DFT results

RPBE gives Al-substituting Mn at the [001] symmetric tilt Σ5 (310) grain boundary in CsCl-type IrAl (0.85 nm² per solute atom) (remark: not checked against measurements) a segregation energy from a substitutional site in bulk IrAl (negative if bound) (most stable site) of -0.01 eV.